First-principles data

Q: What does PBEsol give for monoclinic Pd₂CdHg₃Al₂ in Pm?
A: The average distance d_avg from Cd to the 10 nearest atoms is 3.011 Å and the average distance d_avg from Hg to the 10 nearest atoms is 2.963 Å.